DFT results

## O-covered Ir(111) (0.25 ML, fcc sites, 2×2), surface Ir atom (bonded to H, O and 9 Ir; 1.2 Å below the adsorbate-free surface's top heavy atom; one of 2 alike) beside reacted SiH2(NMe2)2 (split into C4H12N2Si (on Ir and O), H (on O) and H (on Ir)), coverage = 0.98/nm2
PBEsol ΔSCF on r²SCAN+rVV10 geometries results
remark: its lab check passed, but had no case like this; other products may be lower
core-level Ir 4f7/2 binding energy (from the Fermi level, calibrated to one measured line): 60.67 eV
core-level Ir 4f7/2 binding-energy shift (relative to the substrate's own line): -0.14 eV